HSE06 on r2SCAN geometries predicts that the 24 Zn atoms in amorphous InGaZnO4 of low density (5.24 g/cm³) (defect-free, quenched sample 5) (remark: such values missed their lab check; a learned potential made the glass) has a ⁶⁷Zn C_Q magnitude averaged over all sites of 23.5 MHz, an average absolute nuclear quadrupole coupling constant (C_Q) of ⁶⁷Zn for the 18 sites with 4-fold oxygen coordination of 21.5 MHz and an average absolute nuclear quadrupole coupling constant (C_Q) of ⁶⁷Zn for the 4 sites with 5-fold oxygen coordination of 17.1 MHz.